First-principles data

Task: estimate the r²SCAN with HSE06's shift result for amorphous SiO2-P2O5-B2O3 (19.2 mol% P2O5 and 9 mol% B2O3, balance SiO2) (remark: a learned potential made the glass).
Answer: calculated Tauc gap 7.57 eV and refractive index at 633 nm 1.498

Q: What does r²SCAN with HSE06's shift give for amorphous Si0.89B0.11O0.87N0.71 (remark: a learned potential made the glass)?
A: The calculated Tauc gap is 5.15 eV and the refractive index at 633 nm is 1.741.

Task: estimate the r²SCAN with HSE06's shift result for amorphous Si68Ba32 oxide (remark: a learned potential made the glass).
Answer: calculated Tauc gap 6.14 eV and refractive index at 633 nm 1.631

Q: What does r²SCAN with HSE06's shift give for amorphous Ta2O5-HfO2-Al2O3 (40 mol% HfO2 and 17.6 mol% Al2O3, balance Ta2O5) (remark: a learned potential made the glass)?
A: The calculated Tauc gap is 4.90 eV and the refractive index at 633 nm is 2.005.

Task: estimate the r²SCAN with HSE06's shift result for amorphous Sb17In16Ge14Te53 (remark: a learned potential made the glass; this method failed a lab check: Tauc gap, between like materials).
Answer: calculated Tauc gap 0.557 eV

Task: estimate the r²SCAN with HSE06's shift result for amorphous Te83Ge10S7 (remark: a learned potential made the glass; this method failed a lab check: Tauc gap, between like materials).
Answer: calculated Tauc gap 0.632 eV

Q: What does r²SCAN with HSE06's shift give for amorphous Hf65Ta35 oxide (remark: a learned potential made the glass)?
A: The calculated Tauc gap is 4.80 eV and the refractive index at 633 nm is 2.119.

Q: What does r²SCAN with HSE06's shift give for amorphous Te53Sb27As20 (remark: a learned potential made the glass; this method failed a lab check: Tauc gap, between like materials)?
A: The calculated Tauc gap is 0.658 eV.